Calculated properties

Within r2SCAN+rVV10, the ligand transfer F* + HI → I* + HF, which hands I to a top Zr atom (originally bonded to 5 F and 3 O) on F-terminated m-ZrO₂(1̄11) (18.0 F nm⁻²) (periodic surface cell, 1.33 nm² in area) (remark: the starting site has a lower form; the surface is metastable, as it has a lower form) is found to have an equilibrium length of the newly formed I-Zr bond in the optimized product structure of 2.78 Å.